Computed values

r2SCAN predicts that CaZrN2 (I41/amd) has a density of 5.03 g/cm³, an energy above competing phases of 91 meV/atom and a cohesive energy of 6.01 eV/atom.

r2SCAN gives CaZnAl (Pnma) a density of 3.42 g/cm³, an energy above competing phases of 1 meV/atom, a cohesive energy of 2.72 eV/atom and a states at Fermi level of 0.46 per eV per atom.

PBEsol predicts that VRuAs (F-43m) has a density of 8.06 g/cm³.

r2SCAN gives CaMg2Sb2 (P-3m1) a density of 3.87 g/cm³ and a cohesive energy of 3.01 eV/atom. In the lab, it shows a density of 3.95 g/cm³ (Al2CaSi2 type, direct density measurement).

r2SCAN predicts that hübnerite (manganese tungstate) has a density of 7.35 g/cm³, an energy above competing phases of -91 meV/atom and a cohesive energy of 6.06 eV/atom. When it is measured, the density is 7 g/cm³ (huebnerite).

r2SCAN gives Ni6Be5Si4 (P31m) a density of 5.25 g/cm³, an energy above competing phases of 15 meV/atom, a cohesive energy of 4.80 eV/atom and a states at Fermi level of 0.22 per eV per atom.

r²SCAN+rVV10 gives Li3PH(BH4) (P1) a density of 1.08 g/cm³, an energy above competing phases of 12 meV/atom and a cohesive energy of 3.07 eV/atom.

PBEsol predicts that sodium metavanadate (NaVO3) (R-3) has a density of 3.57 g/cm³. In the lab, NaVO3 (β, metamunirite, Pnma) shows a density of 2.92 g/cm³ (calculated from unit cell, X-ray).

r2SCAN gives Na2AgSn (F-43m) a density of 5.11 g/cm³, an energy above competing phases of 33 meV/atom, a cohesive energy of 2.23 eV/atom and a states at Fermi level of 0.39 per eV per atom.

r2SCAN gives wurtzite beryllium oxide a density of 3.03 g/cm³, an energy above competing phases of -2964 meV/atom and a cohesive energy of 6.30 eV/atom. In experiments on BeO (P63mc), the density is 3.01 g/cm³ (α) and the cohesive energy is 6.07 eV per atom (hexagonal, atomization enthalpy at 298 K, thermochemical cycle).

r²SCAN+rVV10 predicts that orthorhombic germanium monosulfide has a density of 4.12 g/cm³, an energy above competing phases of 20 meV/atom and a cohesive energy of 3.85 eV/atom. When it is measured, the density is 4.24 g/cm³ (single crystal, 298 K) and the cohesive energy is 715 kJ/mol (heats of formation).

r2SCAN predicts that Y3Re (Pnma) has a density of 6.93 g/cm³, an energy above competing phases of 148 meV/atom, a cohesive energy of 4.91 eV/atom and a states at Fermi level of 0.82 per eV per atom.

LDA predicts that LuHf2Nb3In2 (P4/mmm) has a density of 10.90 g/cm³ and a states at Fermi level of 0.97 per eV per atom.

r2SCAN gives Li5BiO5 (C2/m) a density of 4.65 g/cm³, an energy above competing phases of 0 meV/atom and a cohesive energy of 3.99 eV/atom.

r2SCAN gives LuAlF6 (P21/c) a density of 4.56 g/cm³, an energy above competing phases of 29 meV/atom and a cohesive energy of 5.75 eV/atom.

r2SCAN predicts that SrCaNF (F-43m) has a density of 3.93 g/cm³, an energy above competing phases of 16 meV/atom and a cohesive energy of 4.54 eV/atom.

r²SCAN+rVV10 gives K2ZnTiSe4 (C2) a density of 3.67 g/cm³, an energy above competing phases of 5 meV/atom and a cohesive energy of 3.69 eV/atom.

r²SCAN+rVV10 predicts that indium sulfide bromide (InSBr) (Pmmn) has a density of 4.80 g/cm³, an energy above competing phases of 2 meV/atom and a cohesive energy of 3.28 eV/atom.

r²SCAN+rVV10 gives HgVAsO6 (P3) (no spin) a density of 6.83 g/cm³ and a cohesive energy of 4.46 eV/atom.

r²SCAN+rVV10 predicts that SrSnSe2 (Pm) has a density of 5.14 g/cm³ and a cohesive energy of 4.12 eV/atom.

r2SCAN predicts that Cs2HfF6 (Fm-3m) has a density of 4.72 g/cm³, an energy above competing phases of 32 meV/atom and a cohesive energy of 5.13 eV/atom.

r2SCAN gives YNi2GeP (I4mm) a density of 6.92 g/cm³, an energy above competing phases of 4 meV/atom, a cohesive energy of 5.06 eV/atom and a states at Fermi level of 0.42 per eV per atom.

r2SCAN gives Ce4MgRh6Ge6 (Im-3m) a density of 8.40 g/cm³, an energy above competing phases of -11 meV/atom, a cohesive energy of 5.24 eV/atom and a states at Fermi level of 0.79 per eV per atom.

r2SCAN gives tetragonal perovskite BTO a density of 5.97 g/cm³ and a cohesive energy of 6.46 eV/atom. When it is measured, the density is 6.02 g/cm³ (tetragonal, calculated from crystal structure).

r²SCAN+rVV10 gives HgI4 (Cmcm) a density of 5.70 g/cm³, a cohesive energy of 1.44 eV/atom and a states at Fermi level of 0.18 per eV per atom.

vdW-DF-cx gives Bi2ClF5 (Cm) a density of 7.21 g/cm³.

r²SCAN+rVV10 predicts that KPO2Br2 (C2/c) has a density of 2.93 g/cm³, an energy above competing phases of 51 meV/atom and a cohesive energy of 3.88 eV/atom.

r2SCAN gives NiSi2P3 (Cm) (no spin) a density of 3.37 g/cm³, a cohesive energy of 4.31 eV/atom and a states at Fermi level of 0.067 per eV per atom.

r2SCAN predicts that K2Na3InO4 (Pnnm) has a density of 3.28 g/cm³, an energy above competing phases of -9 meV/atom and a cohesive energy of 3.42 eV/atom.

r2SCAN gives sodium orthovanadate (Na3VO4) (I-42m) a density of 2.79 g/cm³, an energy above competing phases of 51 meV/atom and a cohesive energy of 4.70 eV/atom. Experiment gives Na3VO4 (cubic) a density of 2.722 g/cm³.

r2SCAN predicts that K3AsSeS3 (R3c) has a density of 2.60 g/cm³, an energy above competing phases of 11 meV/atom and a cohesive energy of 3.12 eV/atom.

r2SCAN gives ScTi3C4 (R-3m) a density of 4.58 g/cm³, a cohesive energy of 6.87 eV/atom and a states at Fermi level of 0.252 per eV per atom.